Computed values

Calculations on cubic Ti₃W (space group Fm3̄m) with DFT-PBEsol yield a crystallographic density D_x of 8.554 g/cm³, an avg. NN distance r_NN of 2.743 Å, a cell length a of 6.335 Å, a mean W–neighbor distance (8 nearest neighbors) of 2.743 Å and a mean Ti–neighbor distance (8 nearest neighbors) of 2.743 Å.

Calculations on rhombohedral Nb₂WV₃C₃ (space group R3) with DFT-r2SCAN yield a crystallographic density D_x of 8.454 g/cm³, an avg. NN distance r_NN of 2.074 Å, a cell length a of 5.199 Å, a unit-cell parameter c of 14.06 Å, a mean Nb–neighbor distance (3 nearest neighbors) of 2.181 Å and a mean W–neighbor distance (3 nearest neighbors) of 2.121 Å.

Calculations on rhombohedral LaYCo₂O₆ (space group R32) with DFT (LDA) yield a crystallographic density D_x of 7.239 g/cm³, an avg. NN distance r_NN of 1.967 Å, a cell length a of 5.318 Å, a unit-cell parameter c of 12.41 Å, a mean La–neighbor distance (9 nearest neighbors) of 2.518 Å and a mean Y–neighbor distance (9 nearest neighbors) of 2.471 Å.

Calculations on monoclinic Al₃Ga₃AsP₅ (space group Cm) with DFT-PBEsol yield a crystallographic density D_x of 3.477 g/cm³, an avg. NN distance r_NN of 2.368 Å, a cell length a of 16.90 Å, a b of 3.886 Å, a unit-cell parameter c of 7.770 Å and a ∠(a, c) of the conventional cell of 103.3 °.

With DFT (LDA), we obtain for rhombohedral ScIn₂GaO₆ (space group R3) a crystallographic density D_x of 6.430 g/cm³, an avg. NN distance r_NN of 2.014 Å, a cell length a of 5.288 Å, a unit-cell parameter c of 14.09 Å, a mean In–neighbor distance (6 nearest neighbors) of 2.175 Å and a mean Ga–neighbor distance (6 nearest neighbors) of 2.007 Å.

With DFT-PBE, we obtain for orthorhombic K₂AgSb (space group Cmcm) a crystallographic density D_x of 3.619 g/cm³, an avg. NN distance r_NN of 3.165 Å, a cell length a of 10.61 Å, a b of 8.353 Å, a unit-cell parameter c of 6.375 Å and a mean Ag–neighbor distance (2 nearest neighbors) of 2.723 Å.

Calculations on monoclinic ordered CdZnSi₀.₅Ge₀.₅S₄ (space group C2/m) with DFT-PBE yield a crystallographic density D_x of 4.148 g/cm³, an avg. NN distance r_NN of 2.397 Å, a cell length a of 12.84 Å, a b of 7.360 Å, a unit-cell parameter c of 7.362 Å and a ∠(a, c) of the conventional cell of 124.9 °.

With DFT-PBEsol, we obtain for rhombohedral ordered Sn₀.₅Si₀.₅ (space group R3m) a crystallographic density D_x of 4.562 g/cm³, an avg. NN distance r_NN of 2.525 Å, a cell length a of 4.189 Å, a unit-cell parameter c of 52.73 Å and a mean Si–neighbor distance (4 nearest neighbors) of 2.507 Å.

With DFT-PBE, we obtain for monoclinic MgBe₃O₄ (space group Cm) a crystallographic density D_x of 2.893 g/cm³, an avg. NN distance r_NN of 1.685 Å, a cell length a of 10.43 Å, a b of 2.855 Å, a unit-cell parameter c of 5.007 Å and a ∠(a, c) of the conventional cell of 117.4 °.

With DFT-r2SCAN, we obtain for rhombohedral ordered CaSi₀.₂₅Ge₁.₇₅ (space group R3m) a crystallographic density D_x of 4.065 g/cm³, an avg. NN distance r_NN of 2.702 Å, a cell length a of 7.912 Å, a unit-cell parameter c of 15.75 Å, a mean Si–neighbor distance (3 nearest neighbors) of 2.485 Å and a mean Ge–neighbor distance (3 nearest neighbors) of 2.532 Å.

Calculations on orthorhombic Ca₈Bi₄SO (space group Cmmm) with DFT-PBEsol yield a crystallographic density D_x of 5.072 g/cm³, an avg. NN distance r_NN of 2.709 Å, a cell length a of 6.909 Å, a b of 16.54 Å, a unit-cell parameter c of 6.904 Å and a mean O–neighbor distance (4 nearest neighbors) of 2.279 Å.

With DFT-PBEsol, we obtain for monoclinic Sc₂Al₂SiO₈ (space group C2/m) a crystallographic density D_x of 3.785 g/cm³, an avg. NN distance r_NN of 1.851 Å, a cell length a of 11.38 Å, a b of 2.895 Å, a unit-cell parameter c of 9.596 Å and a ∠(a, c) of the conventional cell of 123.6 °.